Si(100)-(2×1), with one Cl on each dimer atom, etch step (*Si)2(*SiCl)SiCl + NH3(g) → (*Si)2(*SiCl)Si(NH2) + HCl(g) (NH3 replacing Cl), 1.18 nm² cell; HSE06-D3(BJ)//r2SCAN+rVV10 (remark: r2SCAN+rVV10 missed its lab check on barriers; a higher saddle may lie on the way; the saddle covers only a later part of the step; the saddle covers only part of the step); energy barrier for the back reaction from the adsorbed product complex: 0.20 eV